When an In atom (bonded to 5 O; 3.91 Å from the defect) at interstitial H (charge -1; as H on metal; nearest metals Zn at 1.8 Å, In at 2.0 Å, Ga at 2.8 Å, Ga at 3.1 Å and In at 3.2 Å) in InGaZnO4 (amorphous) is calculated with LAK on r²SCAN geometries (remark: such values missed their lab check, which had only other elements; a learned potential made the glass; usually not the lowest form at this charge), the quadrupole coupling C_Q of ¹¹⁵In is -177 MHz.